DFT results

| formula | space group | theory | result |
|---|---|---|---|
| KLiS | P-6m2, no. 187 | DFT (PBEsol) | crystal density 1.925 g cm⁻³; nearest-neighbor distance averaged over all atoms 2.688 Å; a-axis lattice constant 4.123 Å; lattice parameter c 4.576 Å; avg. NN distance at the S site (3 neighbors) 2.381 Å |
| ordered AlSn<sub>0.5</sub>Ge<sub>0.5</sub>Se<sub>1.5</sub>S<sub>0.5</sub> | Cm, no. 8 | PET-MAD-S 1.6 (machine-learned potential) | heat of formation -0.67 eV per atom |